Simulation summary

[PBEsol ΔSCF on r²SCAN+rVV10 geometries] chlorinated α-Al2O3 (0001), terminal Cl at 5.1 nm⁻², bridging OH at 5.1 nm⁻², C atom (in C4H12NSi; bonded to 3 H and C; one of 2 alike) of the adsorbed product of the step O-H* + SiH2(NEt2)2 → O-SiH2(NEt2)* + HNEt2, surface coverage 0.73 nm⁻² (remark: not checked against measurements; the product may have lower forms): core-level C 1s binding-energy shift relative to C bonded to 3 H and C in gaseous SiH2(NEt2)2 = 0.31 eV